- La5YAu4In2 [I4mm]: DFT (PBEsol) computed energy band gap 0.00 eV
- YScIn2N4 [P4/mmm], +2.4% biaxial strain in the (001) plane: DFT (PBEsol) computed energy band gap 0.00 eV